{"formula": "C14 NbMn2", "xc": "DFT-PBEsol", "density of states within about 0.4 eV of the Fermi energy [states/eV per atom]": 1.449}